Computed values

Calculations on a Ca_Rb center in Cr₂GaRbO₈ (C2/m) (1 of 4 replaced) with GGA-PBEsol yield a total magnetization of the cell of 1 μB and a maximum site-projected spin moment of 0.235 μB. With r²SCAN+D3(BJ), we obtain for a nanosheet of ReMoTaS₆ (Cm) (1 layer thick) a cleavage energy E_cl of 0.44 J m⁻². With GGA-PBEsol, we obtain for a V_Ta⁰ center (next to 4 Al, 4 Ru and 4 Ta) in AlRu₂Ta₃ (P4/mmm) (24 atoms per supercell) an electronic density of states near the Fermi level (within about 0.4 eV) of 0.744 states/eV per atom. With GGA-PBEsol, we obtain for ordered Ba₀.₅Sr₂.₅InGaSn₂ (C2) a formation enthalpy of -0.61 eV atom⁻¹. Calculations on the (110) surface of ReGaSi (P4/nmm) (6.7 Å film) with HSEsol (remark: doubtful: it includes the strain energy of another functional's geometry) yield a surface energy γ of 2.51 J m⁻². With PET-OMat-S (machine-learned potential), we obtain for Ga₂Fe₃(101̄1) surface (R3̄m) (6.7 Å thin film) a surface energy γ of 1.55 J m⁻². With GGA-PBEsol, we obtain for Ga₃Co₄Ge(110) surface (P4/mmm) (4.0 Å thin film) a calculated E_gap of 0.00 eV. With PET-OMat-S (machine-learned potential), we obtain for ScBi2S4Cl (C2/m) a formation enthalpy of -0.98 eV atom⁻¹. With GGA-PBEsol, we obtain for the (001) surface of Na3NbSe4 (I-43m) (7.4 Å film) a valence band maximum below the vacuum level of 5.97 eV. Calculations on ordered In₀.₂Al₀.₈P₀.₂Sb₀.₈(100) surface (I4̄) (19.2 Å thin film) with r²SCAN+D3(BJ) yield an electron affinity (EA) of 4.37 eV. Calculations on a neutral Sn-on-Te antisite in HfSnS2Te2 (P-3m1) (24-atom cell, from the pure elements) with MACE-MPA-0 (machine-learned potential) (remark: doubtful: it includes the strain energy of another functional's geometry) yield an energy of formation of 1.58 eV. With GGA-PBEsol, we obtain for a V_Au⁰ center (next to 1 Au, 1 In and 6 Sn) in Sn₃In₃Au₃Pd (P3m1) (supercell size: 30 atoms, reference: pure elements) an energy of formation of 1.06 eV. Calculations on the (010) surface of Ti5FeN6 (C2/m) (8.9 Å film) with HSE12s (remark: not the ground state) yield a calculated E_gap of 0.00 eV. With r²SCAN, we obtain for the (110) surface of TiMnFeAl (F-43m) (8.2 Å film) (remark: doubtful: it includes the strain energy of another functional's geometry) a surface energy γ of 1.94 J m⁻². Calculations on Re substituting for V in D022 VAl3 (I4/mmm) (1 in 9) with r²SCAN yield an energy of substitution of 0.55 eV. With r²SCAN, we obtain for a neutral Al vacancy in In5AlP5Sb (P3m1) (48-atom cell) (remark: doubtful: the moment doesn't fit the electron count, so bands are partly filled on this k-mesh) a calculated E_LUMO − E_HOMO of 0.000 eV.